Calculated properties

[r2SCAN] Ga₅AlAs₆ in Cm, (001) in-plane biaxial strain of -0.5%: electron band mass = 0.09 m_0
[LDA] ordered Sn₀.₁₂₅Si₀.₈₇₅C in Cm, sheared by +3% between the [001] and [010] axes: mh* (harmonic average over directions) = 0.722 m_0, strain-induced change in total energy = 5.463 meV atom⁻¹, σ_shear = 5.470 GPa
[PET-OMat-S (machine-learned potential)] Hf4Pt7Ge6 in Im-3m: lowest zone-center optical phonon frequency (negative if imaginary) = -72.63 1/cm
[PET-OMAD-S (machine-learned potential)] LaSbIn₂O₆ in P-3m1, at 1.5 GPa: atomic volume = 15.1 Å³ per atom
[PBE] SnSi4C5 in R3m, +1.6% uniaxial strain along [0001], other dimensions held: mh* (harmonic average over directions) = 0.596 m_0, strain-induced change in total energy = 4.222 meV atom⁻¹, applied uniaxial stress (σ > 0 for tension) = 7.302 GPa
[GW (G₀W₀@PBE)] hexagonal boron nitride, (0001) in-plane biaxial strain of -2.4%: calculated electronic band gap = 5.42 eV [measured: unstrained BN (hexagonal, P63/mmc): band gap 6.4 eV (approximate)]
[PBE] ordered Hf₀.₅Ti₀.₅Ge in Cmmm, uniaxial [010] strain of -1.5%: longest center-to-vertex distance in the Hf coordination polyhedron = 3.115 Å, average strain perpendicular to the loading direction = 0.335 %
[PBE] ordered CrW₀.₅Mo₀.₅N₂ in Cm, (100) in-plane biaxial strain of -2.4%: atomic volume = 8.9 Å³ per atom
[LDA] L12 NbZn₃: near-Fermi-level density of states (DOS, window half-width ≈ 0.2 eV) = 0.322 states/eV per atom, avg. Fermi velocity vF = 5.787 10⁵ m/s, isotropic shear modulus μ (Hill approximation) = 96.81 GPa, E_VRH = 242.0 GPa, single-crystal elastic constant C11 = 252.3 GPa, single-crystal elastic constant C12 = 115.9 GPa
[HSE06@PBE] ordered Cs₀.₇₅Rb₀.₂₅Cl in Cmmm, (001) in-plane biaxial strain of -1%: calculated electronic band gap = 6.27 eV
[PBE] V4PdAs in P4/mcc: maximum site-projected spin moment = 0.000 μ_B
[PBE] GeSn₈C in Imm2: atomic volume = 30.7 Å³ per atom
[PBEsol] SrScSn₂Si₂ in Amm2, (001) in-plane biaxial strain of -1%: near-Fermi-level density of states (DOS, window half-width ≈ 0.2 eV) = 0.446 states/eV per atom, mean in-plane stress (negative in compression) = -1.114 GPa
[r2SCAN] CaCu₂O₄ in I4₁/a, (001) in-plane biaxial strain of -4.5%: strain-induced change in total energy = 33.76 meV atom⁻¹, mean in-plane stress (negative in compression) = -11.34 GPa
[PBEsol] Ru₂PtNi in Pmmm: E_form = 0.11 eV atom⁻¹
[PBEsol] ScTaO4 in Cmmm, -3% biaxial strain in the (100) plane, other dimensions held: εs = 33.9